First-principles data

* interstitial O at the asymmetric 86° grain boundary (8 -9 1 5)/(4 -3 -1 -15) in hcp Ru, site ranked 89 of 143 from the most stable by a learned potential, 0.97 solute atoms per nm²: r²SCAN (remark: may depend on the cell's size) minimum O-Ru distance 1.91 Å, Bader partial charge on the O solute -0.99 e, oxygen solute atomic volume from Voronoi tessellation 10.6 Å^3